Calculated properties

monoclinic ordered Ge0.25Si0.75 in C2/m, No. 12 (under 2 GPa) was studied in GFN1-xTB (tight binding), where its minimum optical phonon frequency ω_min at the Γ point (imaginary modes negative) equals 73.88 1/cm.
Within DFT-PBEsol, orthorhombic ZrGeO4 (zirconium orthogermanate) in Cmmm, No. 65 (cell parameters taken from TiGeO4) is found to have a minimum optical phonon frequency ω_min at the Γ point (imaginary modes negative) of -114.0 1/cm, a relative permittivity εr (electronic contribution, averaged over directions) of 4.686 and an isotropically averaged refractive index n(λ → ∞) of 2.165.